{"compound": "Mo2AsP", "space_group": "Pmn21", "system": "(100) surface, 5.0 Å film", "method": "MACE-MPA-0 (machine-learned potential)", "E_surf [J m-2]": 1.67}
{"compound": "MnGaGe", "space_group": "P4/nmm", "system": "(001) surface, 17.6 Å film", "method": "PBEsol", "calculated energy gap [eV]": 0.00}